Computed values

compound	symmetry	system	method	remark	result
InGa6Sb7	No. 1	neutral Ga vacancy (site 1 of 6), pure-element reservoirs, 28-atom supercell	DFT-HSE06	doubtful: it includes the strain energy of another functional's geometry	defect formation energy 2.88 eV
(100)-oriented GeTe surface	No. 83	11.1 Å thick film	DFT-HSE06	-	ionization energy 4.71 eV